zabuyelite (Li2CO3) in C2/c
functional: r2SCAN+rVV10
ΔHf: -2.05 eV/atom
experiment: formation enthalpy = -1215.9 kJ/mol (298 K)

SiBCP in R3m
functional: PBE
K0: 184 GPa

orthorhombic MnI2 (manganese diiodide) in Pnnm, orthorhombic
functional: r2SCAN+U
volume per atom: 34.7 Å³ per atom

hexagonal SmPtIn in P-62m, hexagonal
functional: PBE
D_calc: 11.13 g/cm^3
N(EF): 0.87 per eV per atom

CsSnI3 in P4/mbm
functional: HSE06
calculated minimum direct band gap: 0.72 eV

monoclinic Bi2InS4Cl in C2/m, monoclinic
functional: r2SCAN+rVV10
volume per atom: 23.2 Å³ per atom

monoclinic PtIBr in Cm, monoclinic
functional: r2SCAN+rVV10
volume per atom: 30.1 Å³ per atom

orthorhombic CsCd4Sb3 in Cmcm, orthorhombic
functional: HSE06
calculated minimum direct band gap: 0.11 eV